PdCrSnO₆ (palladium chromium tin oxide) [P4₂nm] was studied in r²SCAN, where its rms displacement at 298 K (Pd, c) equals 0.045 Å, its rms displacement at 298 K (Pd, perpendicular to c) equals 0.050 Å, its rms displacement at 298 K (Cr, c) equals 0.050 Å, its rms displacement at 298 K (Cr, perpendicular to c) equals 0.059 Å, its rms displacement at 298 K (Sn, c) equals 0.049 Å and its rms displacement at 298 K (Sn, perpendicular to c) equals 0.059 Å.
Within r²SCAN+U, RuNiSbO₆ [P3̄1c] is found to have a rms displacement at 298 K (Ni, c) of 0.073 Å, a rms displacement at 298 K (Ni, perpendicular to c) of 0.070 Å, a rms displacement at 298 K (Ru, c) of 0.064 Å, a rms displacement at 298 K (Ru, perpendicular to c) of 0.052 Å, a rms displacement at 298 K (Sb, c) of 0.069 Å and a rms displacement at 298 K (Sb, perpendicular to c) of 0.055 Å.
CrPSeS₃ [C2/m] was studied in r²SCAN+rVV10, where its rms displacement at 298 K (Cr, a) equals 0.080 Å, its rms displacement at 298 K (Cr, b) equals 0.085 Å, its rms displacement at 298 K (Cr, c) equals 0.109 Å, its rms displacement at 298 K (P, a) equals 0.079 Å, its rms displacement at 298 K (P, b) equals 0.093 Å and its rms displacement at 298 K (P, c) equals 0.105 Å.
intermetallic DyAl₃ [R3̄m] was studied in r²SCAN, where its rms displacement at 298 K (Dy, c) equals 0.071 Å, its rms displacement at 298 K (Dy, perpendicular to c) equals 0.066 Å, its rms displacement at 298 K (Al, c) equals 0.080 Å and its rms displacement at 298 K (Al, perpendicular to c) equals 0.087 Å.